DFT results

We ran PW91 on a (001)-oriented B4Co2Mo surface [Immm] (18.6 Å film) and found that its N(E) within ~0.2 eV of E_F is 0.359 states/eV per atom. We ran DFT-PBEsol on Mg substituting for Ag in B2 ScAg [Pm-3m] (1 in 16) and found that its substitution energy E_sub is 0.57 eV.